| compound | system | theory | bond length from Ge to the ligand's phosphoryl O [Å] | shortest germanium–hydroxide bond length [angstrom] | maximum Ge–OH bond distance [angstrom] | d(Ge–OH2) [angstrom] |
|---|---|---|---|---|---|---|
| [Ge(H2PO4)(OH)3(H2O)] in aqueous solution | trigonal bipyramidal, singlet, ligand bound by 1 phosphoryl O, protonated at phosphoryl O ×2; ligand, in any protonation state: phosphate | B3LYP-D4/C-PCM with no outer waters | 1.886 | 1.777 | 1.791 | 2.104 |